According to HSE06+D3(BJ), AsS (space group #15) (at 4.5 GPa) has a theoretical lowest direct band-gap energy E_dir of 1.726 eV and a harmonic mean of the directional hole effective masses of 0.550 m_0.
According to SevenNet-l3i5 (machine-learned potential), LaZnGe (space group #194) has a softest optical mode frequency at q = 0 (negative if unstable) of 23.34 cm⁻¹.
According to DFT (PBEsol), Sc2InGaN4 (space group #46) has a volume per atom of 13.8 Å3/atom.
At the HSE06+D3 level, TiBr2Cl (space group #38) (-1% biaxial strain in the (100) plane) shows a volume per atom of 27.9 Å3/atom.